Q: What does CHGNet 0.3.0 (machine-learned potential) give for ordered NiGe₀.₂₅Si₀.₇₅ (P2₁, no. 4) (biaxially strained by -1.5% in the (001) plane)?
A: The energy relative to the unstrained cell is 1.389 meV/atom and the mean in-plane stress, positive in tension is -1.258 GPa.